Computed values

formula, space group, case, method, remark, result
TaNbCN, Cm, +2.4% axial strain in the [100] direction, PBE, -, cell parameter a 7.929 Å; lattice parameter b 2.995 Å; c-axis length 5.248 Å; calculated density 10.96 g/cm³; avg. NN distance r_NN 2.222 Å; minimum distance from Nb to its nearest neighbors 2.213 Å
CdZnTe2, P-4m2, -, r²SCAN, -, C33 62.58 GPa; C44 25.56 GPa; ν_H 0.314; aggregate compressional wave velocity V_P 3.509 km/s; S-wave velocity of the polycrystalline material 1.826 km/s; Θ_D (elastic) 192.5 K
Ru₂Co₃Si₁₀, I4/mmm, -, PET-OMat-S (machine-learned potential), without LO-TO splitting, highest optical phonon frequency at Γ 372 cm^-1
AlBN₂, Pmma, -, HSE06@PBE, -, theoretical band gap 3.52 eV
RbCdBr3, Pm-3m, -, PBE+D3(BJ), -, lowest zone-center optical phonon frequency (negative if imaginary) 29.79 cm^-1
MnS, I-4m2, "-2.25% biaxial strain in the (001) plane, other dimensions held", PBE, -, avg. NN distance r_NN 2.338 Å; minimum distance from Mn to its nearest neighbors 2.338 Å; largest Mn–ligand distance in the first coordination shell 2.338 Å
Sr₂BiTaO₆, R-3, -, SevenNet-l3i5 (machine-learned potential), -, atomic volume 15.3 Å3/atom
sinoite (Si₂N₂O), -, -, PBEsol, -, "theoretical direct gap E_g,dir 4.709 eV"